Computed values

## NiPtSi₂ (Pmn2₁), +2.25% shear strain between [010] and [100]
PBE results
mean distance to the closest neighbouring atom: 2.362 Å
min. Pt–1NN distance: 2.362 Å
maximum first-shell bond length around platinum: 2.837 Å

## Ti₂WNbO₈ (P2/m), +2% biaxial strain in the (010) plane, other dimensions held
PBEsol results
mean distance to the closest neighbouring atom: 1.996 Å
min. O–1NN distance: 1.962 Å
maximum first-shell bond length around oxygen: 2.056 Å

## Sn₆In₃CuAu₂ (P3m1), +1.6% biaxial strain in the (0001) plane, other dimensions held
PBEsol results
mean distance to the closest neighbouring atom: 2.841 Å
min. In–1NN distance: 2.702 Å
maximum first-shell bond length around indium: 3.346 Å

## Ge₃Si (P3m1), +4.5% shear strain between [0001] and [11-20]
PBEsol results
mean distance to the closest neighbouring atom: 2.416 Å
min. Si–1NN distance: 2.408 Å
maximum first-shell bond length around silicon: 2.430 Å

## rocksalt ScN (Fm3̄m), +0.75% shear strain between [001] and [110]
PBE results
mean distance to the closest neighbouring atom: 2.259 Å
min. N–1NN distance: 2.259 Å
maximum first-shell bond length around nitrogen: 2.259 Å

## Cu3Au-type Cu₃Pd, +2% biaxial strain in the (001) plane, other dimensions held
PBEsol results
mean distance to the closest neighbouring atom: 2.611 Å
min. Pd–1NN distance: 2.611 Å
maximum first-shell bond length around palladium: 2.637 Å

## AuCsBr₃ (I4/mmm), on the lattice of CsAuCl3
r2SCAN results
mean distance to the closest neighbouring atom: 2.724 Å
average distance from the Br site to its first coordination shell: 2.472 Å

## AgW₃Ta (Cm), +2% uniaxial strain along [001], other dimensions held
r2SCAN results
mean distance to the closest neighbouring atom: 2.742 Å
min. Ag–1NN distance: 2.771 Å
maximum first-shell bond length around silver: 3.258 Å

## MoSeTe (P3m1), +1.5% biaxial strain in the (0001) plane, other dimensions held
PBE+D3(BJ) results
mean distance to the closest neighbouring atom: 2.622 Å
min. Mo–1NN distance: 2.553 Å
maximum first-shell bond length around molybdenum: 2.716 Å

## HfPtSe2Te2 (Pm), -4.5% biaxial strain in the (100) plane, other dimensions held
PBE+D3(BJ) results
mean distance to the closest neighbouring atom: 2.614 Å
min. Pt–1NN distance: 2.561 Å
maximum first-shell bond length around platinum: 2.809 Å

## BiSe₃ (P4/mmm), on the lattice of AuSe3
PBE+D3(BJ) results
mean distance to the closest neighbouring atom: 2.692 Å
mean Bi-site bond distance (CN = 6): 2.820 Å

## InN, +3% biaxial strain in the (0001) plane, other dimensions held
PBEsol results
mean distance to the closest neighbouring atom: 2.198 Å
min. N–1NN distance: 2.198 Å
maximum first-shell bond length around nitrogen: 2.205 Å

## ReSTe, sheet, on the lattice of NbSTe
PBE results
mean distance to the closest neighbouring atom: 2.514 Å
vertical height h between the lowest and highest atoms: 3.088 Å
mean Re-site bond distance (CN = 3): 2.421 Å

## PbGeSiO₆ (P2), on the lattice of SnGeSiO6
PBE results
mean distance to the closest neighbouring atom: 1.724 Å
mean Pb-site bond distance (CN = 4): 2.070 Å

## InAuSeTe (R3m), +2.4% uniaxial strain along [0001], other dimensions held
PBE results
mean distance to the closest neighbouring atom: 2.712 Å
min. Au–1NN distance: 2.639 Å
maximum first-shell bond length around gold: 2.639 Å

## Mo₂TaC₃ (P6̄m2), +1.6% uniaxial strain along [0001], other dimensions held
PBE results
mean distance to the closest neighbouring atom: 2.218 Å
min. Ta–1NN distance: 2.253 Å
maximum first-shell bond length around tantalum: 2.309 Å